Calculated properties

r²SCAN+rVV10 run on Co_2 on 2D hexagonal BN (monolayer), lowest in energy among the heaped or upright isomers finished: minimum Co–Co distance within the cluster = 2.17 angstrom, minimum distance to surface B atoms = 2.26 angstrom, sum of the Bader charges of the cluster atoms = 0.14 e, cluster net spin magnetic moment from Hirshfeld analysis = 4.0 μ_B, E_adh (vs. isolated cluster at its as-adsorbed geometry, positive if bound) = 1.19 eV